1. SiH₂I₂/(2×1)-O/Mo(110) with half a monolayer of threefold-site O, coverage 0.89 per nm², intact: r2SCAN+rVV10 (remark: at best metastable, as a reacted form is lower in r2SCAN+rVV10) d_min(I_ads-Mo_surf) 3.11 Å, maximum adsorption-induced I–Si bond length change 0.045 Å, maximum adsorption-induced Si–H bond length change -0.004 Å
2. SiF2I2 adsorbed on Si-terminated Mo5Si3(110): rev-vdW-DF2 d_min(I–Mo), adsorbate I to surface Mo 2.85 Å, maximum F–Si bond distance in the adsorbate 1.60 Å, maximum Si–I bond distance in the adsorbate 2.60 Å